First-principles data

Q: What does r2SCAN give for Co$_{3}$La$_{2}$Si$_{5}$ (Ibam) (remark: the magnetic order is undecided)?
A: The maximum magnetic moment on an individual atom is 0.95 Bohr magnetons, the μ$_{0M}$ is 0.00 T, the magnitude of the spin polarization at the Fermi level is 0.00 % and the ferromagnetic stabilization energy relative to the lowest competing magnetic order is -1 meV per magnetic atom.

Task: estimate the r2SCAN result for Co$_{2}$Fe$_{3}$Mn$_{3}$Ni$_{4}$ (P4/mmm).
Answer: maximum magnetic moment on an individual atom 3.76 Bohr magnetons, μ$_{0M}$ 2.25 T, magnitude of the spin polarization at the Fermi level 43 % and ferromagnetic stabilization energy relative to the lowest competing magnetic order 26 meV per magnetic atom

Q: What does r2SCAN give for C$_{6}$Ge$_{3}$Ta$_{5}$Ti$_{2}$V$_{2}$ (P-6m2) (remark: the magnetic order is undecided)?
A: The maximum magnetic moment on an individual atom is 0.40 Bohr magnetons, the μ$_{0M}$ is 0.05 T, the magnitude of the spin polarization at the Fermi level is 10 % and the ferromagnetic stabilization energy relative to the lowest competing magnetic order is 0.0 meV per magnetic atom.